Computed values

Crystal; Symmetry; Case; Method; Result
Mg2Zn3Se4Te; Imm2; at 8 GPa; r2SCAN; "largest Zn–ligand distance in the first coordination shell 2.523 Å; volume strain ε_V -10.78 %"
Mg3ZnO4; Imm2; at 4 GPa; r2SCAN; "largest Zn–ligand distance in the first coordination shell 2.141 Å; volume strain ε_V -2.565 %"
PdAuZn; Cm; -0.75% biaxial strain in the (001) plane; r2SCAN; "largest Zn–ligand distance in the first coordination shell 2.992 Å; ε_⊥ (normal to the (001) plane) 0.880 %"
Ir6Zn3Al2Ga; Immm; -; r2SCAN; largest Zn–ligand distance in the first coordination shell 2.612 Å
Cu4ZnAl; C2/m; +1.5% biaxial strain in the (100) plane; PBEsol; "largest Zn–ligand distance in the first coordination shell 2.706 Å; ε_⊥ (normal to the (100) plane) -1.294 %"
BeZn4SeTe4; Imm2; +0.5% biaxial strain in the (100) plane; r2SCAN; "largest Zn–ligand distance in the first coordination shell 2.638 Å; ε_⊥ (normal to the (100) plane) -0.321 %"
Ag4Zn2InGa; Cmmm; -; r2SCAN; largest Zn–ligand distance in the first coordination shell 2.959 Å
Zn2HfO4; C2/m; -0.5% biaxial strain in the (010) plane; HSE06; "largest Zn–ligand distance in the first coordination shell 2.044 Å; ε_⊥ (normal to the (010) plane) 0.327 %"
Cu2ZnSnSe3Te; Cm; +1.2% biaxial strain in the (001) plane; r2SCAN; "largest Zn–ligand distance in the first coordination shell 2.647 Å; ε_⊥ (normal to the (001) plane) -1.468 %"
CdZnTe2; Pmc2_1; -; r2SCAN; largest Zn–ligand distance in the first coordination shell 2.672 Å
wurtzite-kesterite copper zinc silicon sulfide; -; -1% uniaxial strain along [100]; r2SCAN; "largest Zn–ligand distance in the first coordination shell 2.340 Å; strain averaged over the two transverse directions 0.253 %"
HgZn2CdSSe3; Cm; -1.5% biaxial strain in the (001) plane; HSE06; "largest Zn–ligand distance in the first coordination shell 2.482 Å; ε_⊥ (normal to the (001) plane) 1.622 %"
Zn2Sn2As3Sb; C2; -1.6% biaxial strain in the (001) plane; r2SCAN; "largest Zn–ligand distance in the first coordination shell 2.602 Å; ε_⊥ (normal to the (001) plane) 1.302 %"